a collision-limit estimate on ωB97M-V//PBE0-D3(BJ) predicts that the gas-phase reaction SnCl3(OSiH3) → SnCl2(OSiH3) + Cl (remark: not checked against measurements) has a log10 of an upper bound on the high-pressure rate constant in s⁻¹ (200 °C) of -21.8, a log10 of an upper bound on the high-pressure rate constant in s⁻¹ (300 °C) of -15.0 and a log10 of an upper bound on the high-pressure rate constant in s⁻¹ (400 °C) of -10.2.
LAK on r²SCAN geometries predicts that an In atom (bonded to 5 O; 2.12 Å from the defect) at an O vacancy holding one H (charge +1; as H on metal; the missing O was bonded to 3 In and 1 Ga; nearest metals In at 1.9 Å, In at 2.1 Å, Ga at 2.4 Å, In at 2.4 Å and Ga at 3.3 Å) in InGaZnO4 in the amorphous phase (remark: such values missed their lab check, which had only other elements; a learned potential made the glass; includes a lasting rearrangement of the glass; the sign means little, as η is near 1) has a quadrupole coupling C_Q of ¹¹⁵In of 173 MHz.
r²SCAN gives Sc/Ta co-doped tetragonal ZrO2 (P42/nmc) with 6.25% Sc and 6.25% Ta on the cation sites (stress-free, one quasi-random Zr28Sc2Ta2O64 cell) (remark: the same calculation in r2SCAN+rVV10 missed its lab check) a mean static permittivity (at fixed strain) of 60.5, a lowest principal static permittivity (at fixed strain) of 18.5, a middle principal static permittivity (at fixed strain) of 77.3 and a highest principal static permittivity (at fixed strain) of 85.8.
LAK on r²SCAN geometries predicts that an O atom (bonded to 3 Ga; 2.67 Å from the defect) at an O vacancy holding two H (charge 0; as two H on metals; the missing O was bonded to 3 Ga; nearest metals Ga at 1.6 Å, Ga at 1.8 Å, Ga at 2.7 Å, Ga at 2.8 Å and Ga at 3.4 Å) in Ga2O3 in the amorphous phase (remark: such values missed their lab check; a learned potential made the glass) has a quadrupole coupling C_Q of ¹⁷O of 4.31 MHz.
r²SCAN+rVV10 predicts that a free-standing (010) slab of antipolar orthorhombic (Pbca) HfO2 with 6 cation layers (indexed on a 10.0 × 5.2 × 5.0 Å cell, at +1.5% biaxial strain, bare) (remark: this method missed its lab check) has a change from the bulk in the spacing between cation layers 1 and 2 (counted from the surface, mean of both faces) of -1.1 %, a change from the bulk in the spacing between cation layers 2 and 3 (counted from the surface, mean of both faces) of 2.9 % and a change from the bulk in the spacing between cation layers 3 and 4 (counted from the surface, mean of both faces) of -0.4 %.
PBEsol ΔSCF on r²SCAN+rVV10 geometries predicts that a Cl atom (bonded to Zr, and to Ni of the surface) of intact adsorbed ZrCl4 on bare, unpassivated NiSi(010) (space group No. 62, Pnma setting, b shortest) (coverage 0.89 per nm²) (remark: its lab check passed, but had no case like this; the thin slab distorts; the surface is metastable, as it has a lower form; a bond of the surface opens) has a core-level Cl 2p3/2 binding energy (from the Fermi level, calibrated to one measured line) of 198.62 eV.
optB88-vdW//rev-vdW-DF2 predicts that Al(C2H5)Cp adsorbed on Al/Co-terminated CoAl(110) (remark: the same calculation in rev-vdW-DF2 missed its lab check) has a formation energy (against Al(s), CH4(g) and H2(g)) of 4.34 eV.
r²SCAN+rVV10 gives Sr-doped layered hexagonal ZnO (16.7% of cation sites, layers held flat) (stress-free, one quasi-random Zn40Sr8O48 cell) (remark: not checked against measurements) an energy relative to the wurtzite phase of 128.6 meV per formula unit.
harmonic transition-state theory on optB88-vdW//rev-vdW-DF2 gives the dissociation of adsorbed CH2C(O)CHCCHC into adsorbed CHC(O)CHCCHC and H on Ru(0001) (remark: the same calculation in rev-vdW-DF2 missed its lab check on barriers) a log10 of the forward rate constant in s⁻¹ (200 °C) of 4.7, a log10 of the forward rate constant in s⁻¹ (300 °C) of 6.2, a log10 of the forward rate constant in s⁻¹ (400 °C) of 7.2 and a log10 of the backward rate constant in s⁻¹ (300 °C, per site at unit coverages) of 8.2.
r²SCAN+rVV10//rev-vdW-DF2 predicts that the dissociation of adsorbed Ta(NH2)I to adsorbed TaI and NH2 on N-terminated ε-TaN(10-11) (remark: the same calculation in rev-vdW-DF2 missed its lab check) has an activation barrier from the adsorbed reactant of 0.71 eV.
r²SCAN gives the C-C pair (C_Si–C_i) in 4H-SiC (4H polytype, charge +1, Cs symmetry, atom: the other of the defect's two C, with 3 C as neighbours) a single-atom (Einstein) wavenumber (stiffest axis, with all other atoms held) of 1105 cm-1, a single-atom (Einstein) wavenumber (middle axis, with all other atoms held) of 897 cm-1 and a single-atom (Einstein) wavenumber (softest axis, with all other atoms held) of 687 cm-1.
B2GP-PLYP-D3(BJ)//ωB97X-D3(BJ) predicts that the gas-phase dissociative electron attachment e⁻ + Mo(EtCp)(CO)2(NO) → Mo(CO)2(NO) + EtCp⁻ (remark: not checked against measurements; the double hybrid and the other functionals disagree; spin-contaminated) has a thermochemical threshold energy at 0 K of 4.35 eV.